Computed values

- Tl2Fe(SeO3)2 in C2/m: r2SCAN+U+rVV10 max. atomic-sphere spin moment m_s 3.52 μB
- KCeCoSe3 in Cmcm: HSE06 hybrid DFT calculated E_g (direct) 1.52 eV
- MnInSn2Se4 in P2/m: r2SCAN+rVV10 average Bader volume of Mn 13.6 Å³, average Bader volume of In 20.1 Å³, average Bader volume of Sn 23.1 Å³, average Bader volume of Se 29.1 Å³
- Sr2ZrVO6 in P21/c: r2SCAN+U μ_0M 0.092 T
- Tl2AcMnO6 in P1: r2SCAN meta-GGA formation energy per atom -1.73 eV per atom
- Cs2Pb3Br8 in C2/m: r2SCAN+rVV10 shifted to the HSE06 gap static index of refraction (electronic only) 1.90, electronic dielectric constant 3.61, real refractive index (589 nm) 1.97, static electronic birefringence 0.017, Δn at 589 nm 0.021, V_d 18
- CrNbS5 in P21/m: r2SCAN+rVV10 shear modulus μ 29.5 GPa, E-modulus 72.0 GPa, Poisson's ratio ν 0.22, theoretical density 3.86 g cm⁻³, bulk modulus of elasticity 38.1 GPa, A_U 1.6
- UAm6O12 in R-3: r2SCAN meta-GGA total DOS at the Fermi energy calculated with SOC 0.57 per eV per atom